DFT results

- rock-salt SrSe (Fm-3m), -3% biaxial strain in the (001) plane: HSE06@PBE theoretical bandgap energy 2.92 eV [expt.: unstrained SrSe (NaCl structure, Fm-3m): band gap 3.81 eV (2 K, indirect, X-Gamma)]